With hybrid DFT (HSE06), we obtain for Ti2Nd2O7 [I4/mmm] (remark: 4f levels left out) a computed bandgap of 3.87 eV.

With hybrid DFT (HSE06), we obtain for Mg2CdAs2 [P-3m1] a computed direct band gap of 1.02 eV and a mass density of 4.69 g/cm3.

With hybrid DFT (HSE06), we obtain for PbTl2Se2 [P-3m1] a computed bandgap of 0.06 eV.

With r²SCAN+rVV10, we obtain for PdP8 [C2/m] a magnetic moment per atom of 0.00 Bohr magnetons per atom.

Calculations on VFePb2O6 [Cm] with r²SCAN+U yield a largest local moment of 3.75 μB, a μ_0M_s of 0.00 T and a lowest energy among non-FM spin configurations, referenced to FM of -78.5 meV per magnetic atom.

With PET-OMAD, anharmonic (SCPH), static frequency at 300 K (on a structure that the potential relaxed and DFT didn't), we obtain for Ag2CaCdBr6 [R-3] (temperature: 300) a static ω(Γ) of the lowest optical branch at T = 300 K (SCPH, MLIP) of 33 1/cm.

With r²SCAN+rVV10, we obtain for LiRhCuSb [F-43m] a ΔHf of -0.30 eV/atom.

Calculations on SnPbCl2 [R-3m] with r²SCAN+rVV10 yield a magnetic moment per atom of 0.00 Bohr magnetons per atom.

With phonons alone in r²SCAN, at 300 K, we obtain for Zn2BaSi2 [I4/mmm] a r2SCAN electron mean free path at 300 K of 12.5 nm.

Calculations on Li5Pt4Bi4 [P-43m] with r²SCAN+rVV10 yield a V/N of 19.6 Å³/atom.

With DFT (r2SCAN), we obtain for AlNa2BS4 [I-4] a V/N of 19.5 Å³/atom.

Calculations on TlF [Cmcm] with hybrid DFT (HSE06) yield a computed direct band gap of 3.69 eV.

With DFT (PBEsol), we obtain for Pt8Si [Cmmm] a magnetic moment per atom of 0.00 Bohr magnetons per atom.

With DFT (r2SCAN), we obtain for C [Fd-3m] a computed direct band gap of 5.89 eV. In experiments on C (Fd-3m), the smallest direct gap is 7.3 eV (diamond, 298 K).

With Boltzmann transport at a constant relaxation time (r²SCAN's bands fitted to HSE06's, with spin-orbit coupling), we obtain for NbAlBa2O6 [P-3m1] (temperature: 600, bands: hse06, doping: 21) a S (n-type, 10²¹ cm⁻³, 600 K, constant τ) of -105 μV K⁻¹, a conductivity effective mass m*c at 600 K for an electron concentration of 10²¹ cm⁻³ of 3.57 mₑ, a Nv*K* at 600 K for an electron density of 10²¹ cm⁻³ of 0.4, a maximum n-type power factor at 600 K (τ = 10 fs) of 8.7 μW/(cm K²), a peak thermoelectric power factor (PF) for electrons along the most favorable axis at 600 K with a constant relaxation time of 10 fs of 12.5 μW/(cm K²) and a peak σS² along the most favorable axis relative to σS² along the least favorable axis at equal n-type doping (600 K) of 13.3.

With r²SCAN, from the Fermi surface, we obtain for Rh2MnMo [P4/mmm] a ⟨ħω_p⟩ of 5.65 eV.